DFT results

| formula | functional | shortest Ti–N bond length between adsorbate and surface [Å] | shortest bond between an Ti atom of the adsorbate and an Ti atom of the surface [Å] | shortest N–Ti bond length between adsorbate and surface [Å] | largest Ti-N bond length inside the adsorbate [Å] | largest C-N bond length inside the adsorbate [Å] |
|---|---|---|---|---|---|---|
| Ti(HN(CH3)2)(N(CH3)2)(NH2) adsorbed on N/Ti-terminated TiN(100) | rev-vdW-DF2 | 1.92 | 2.77 | 2.23 | 2.29 | 1.48 |